First-principles data

amorphous InGaZnO$_{4}$, Ga atom (bonded to 5 O; 2.79 Å from the defect) at an O vacancy holding one H (charge +1; as H on metal; the missing O was bonded to 1 In, 1 Ga and 1 Zn; nearest metals Ga at 2.0 Å, In at 2.3 Å, Zn at 2.5 Å, Ga at 2.8 Å and Ga at 3.2 Å) by HSE06 on r2SCAN geometries (remark: such values missed their lab check; a learned potential made the glass) => ⁷¹Ga quadrupolar coupling constant C_Q 18.2 MHz